Calculated properties

* orthorhombic TlCO₂H (No. 52), (001)-oriented surface, 8.7 Å thick film: WC VBM depth below vacuum 6.1 eV
* cubic Cl6 Fr2 In1 Sc1 (No. 225), (110)-oriented surface, 11.6 Å thick film: HSE06 VBM depth below vacuum 6.2 eV
* rhombohedral Bi2 S2 Te1 (No. 166), isolated sheet, 1-layer: r2SCAN+D3(BJ) VBM depth below vacuum 6.5 eV
* orthorhombic Be1 Cs1 F3 (No. 19), (100)-oriented surface, 9.6 Å thick film: PBEsol VBM depth below vacuum 6.9 eV
* monoclinic lithium orthoantimonate (No. 13), (110)-oriented surface, 7.6 Å thick film: HSE06 VBM depth below vacuum 5.6 eV
* monoclinic K2 O5 S2 (No. 11), (010)-oriented surface, 12.3 Å thick film: r2SCAN+rVV10 VBM depth below vacuum 5.9 eV
* orthorhombic lithium aluminum diselenide (No. 33), (010)-oriented surface, 12.4 Å thick film: PBEsol VBM depth below vacuum 6.2 eV
* rhombohedral As1 Hg1 P1 (No. 160), (112̄0)-oriented surface, 5.1 Å thick film: mTASK VBM depth below vacuum 4.5 eV
* VRuO3 (P-1), (010) surface, 4.2 Å film: PBEsol VBM depth below vacuum 5.2 eV
* tetragonal O2 Rb1 Sc1 (No. 122), (110)-oriented surface, 10.5 Å thick film: r2SCAN VBM depth below vacuum 4.5 eV
* rhombohedral Cs1 I5 Rb4 (No. 166), (112̄0)-oriented surface, 10.4 Å thick film: r2SCAN VBM depth below vacuum 5.5 eV
* In3Al2N2P3 (Imm2), (100) surface, 7.5 Å film: PBEsol VBM depth below vacuum 5.0 eV
* Mg2 Pb1 S3, (112̄0) surface slab, thickness ≈ 8 Å, indices referred to the ordered cell, Zn substituted for the outermost Pb: PBEsol VBM depth below vacuum 5.8 eV
* monoclinic Mg1 Pb2 Se4 Sn1 (No. 12), (010)-oriented surface, 10.4 Å thick film: HSE12 VBM depth below vacuum 4.8 eV
* monoclinic lanthanum scandium oxide (No. 11), (001)-oriented surface, 12.8 Å thick film: PBEsol VBM depth below vacuum 5.3 eV
* monoclinic Ga1 In3 Se2 Te2 (No. 6), isolated sheet, 1-layer: LDA (remark: doubtful) VBM depth below vacuum 5.8 eV
* tetragonal Mg1 S1 Se2 Zn2 (No. 119), (100)-oriented surface, 4.0 Å thick film: PBEsol VBM depth below vacuum 6.0 eV
* tetragonal cesium monouranate (No. 139), (100)-oriented surface, 6.5 Å thick film: HSE06 VBM depth below vacuum 3.9 eV
* trigonal Cl6 In1 Mg1 V1 (No. 149), (112̄0)-oriented surface, 9.5 Å thick film: r2SCAN+rVV10 VBM depth below vacuum 6.3 eV
* CaPS3 (R-3), sheet, 2 layers: rVV10 VBM depth below vacuum 6.9 eV
* SbSeCl, sheet: HISS VBM depth below vacuum 6.7 eV
* In3P2As (Pmn21), (100) surface, 6.3 Å film: TASK VBM depth below vacuum 5.3 eV
* monoclinic Ag1 Ca1 S3 Y1 (No. 11), (100)-oriented surface, 21.9 Å thick film: PBEsol VBM depth below vacuum 5.6 eV
* Co1 Mo1 O6 Te1, neutral Co vacancy in a sheet, 36-atom host supercell: HSE06 (remark: not the ground state; doubtful) VBM depth below vacuum 8.3 eV